According to RPBE//rev-vdW-DF2, acac adsorbed on Rh(100) (acac: acetylacetonate) (remark: the same calculation in rev-vdW-DF2 missed its lab check) has a formation energy taking CH$_4$(g), H$_2$O(g) and H$_2$(g) as reference states of 6.23 eV.
At the HSE06 level, a Si vacancy near the interface of SiO2 on the polar faces of 4H-SiC (model 3) (3.2 Å into the 4H-SiC from interface 1, the Si face, (0001), of 4H-SiC against SiO2, at a site bonded to 4 C, Fermi level at the VBM of 4H-SiC, against Si) (remark: one site in one model; the defect moves or rebonds away from this site; not checked against measurements) shows an E$_{form}$(q = +2) of 4.38 eV and an E$_{form}$(q = +1) of 5.50 eV.
At the RPBE//rev-vdW-DF2 level, Ir(CF$_3$C(O)CC(CF$_3$)O) on the Ir(100) surface (remark: the same calculation in rev-vdW-DF2 missed its lab check) shows a ΔE$_{form}$, energy zero set by solid Ir and H$_2$O, CH$_4$, HF and H$_2$ gases of 12.34 eV.
At the RPBE//rev-vdW-DF2 level, atomic hydrogen adsorbed on ruthenium (0001) with boron preadsorbed at 23.6 atoms/nm² (slab area 1.02 × 10⁻¹⁴ cm² per cell) (remark: the same calculation in rev-vdW-DF2 missed its lab check on clean surfaces; the layer has a lower arrangement that the search missed; the search may have missed a lower arrangement of the layer) shows a formation energy relative to H$_2$(g) of -0.48 eV and a shift in adsorption energy vs. the clean surface (positive if weaker) of -0.01 eV.
According to r2SCAN+rVV10//rev-vdW-DF2, SiH$_3$ on the (321) surface of molybdenum precovered with 6.3 iodine atoms per nm² (slab area 1.11 × 10⁻¹⁴ cm² per cell) (remark: the same calculation in rev-vdW-DF2 missed its lab check on clean surfaces) has a formation energy referenced to gas-phase SiH$_4$ and H$_2$ of -1.84 eV and a shift in adsorption energy vs. the clean surface (positive if weaker) of 0.89 eV.